Computed values

Crystal; Space group; System; Theory; Remark; Substitution energy E_sub [eV]
Cs3RhF6; R-3; Rb substituting for Cs (site 1 of 2), 1 in 9; SOGGA11; doubtful: this method may have relaxed the cell to another structure than the given one; -0.2
gamma′-TaCo₃; -; Ga_{Ta} defect, on 1 of 8 sublattice sites; r2SCAN+SOC; -; 1.1
pyrite-type PbO₂; Pa3̄; Bi_{Pb} defect, on 1 of 16 sublattice sites; DFT-r2SCAN; doubtful; -0.8
tetragonal CdAs₂; I4₁22; Au_{As} defect, on 1 of 16 sublattice sites; DFT (LDA); doubtful: it includes the strain energy of another functional's geometry; 1.3
MgCd2ZnTe4; P1; Ag substituting for Mg, 1 in 4; DFT-r2SCAN; -; 2.5
HfCrRuAl; F-43m; Mo substituting for Cr, 1 in 8; DFT (LDA); -; 0.6
orthorhombic TiTe; Pnma; P_{Te} defect, on 1 of 16 sublattice sites; DFT-r2SCAN; -; -0.5
trigonal Ni₂AgAl₃; P3m1; Co_{Ni} defect (6-fold site), on 1 of 8 sublattice sites; optB88-vdW; doubtful: it includes the strain energy of another functional's geometry; 0.2